Calculations on α-Al2O3 (0001) (6.5 Å film) with HSE06@PBE yield an electron affinity of 1.55 eV. When Al2O3 (phase not stated) is measured, the electron affinity is 1.35 eV.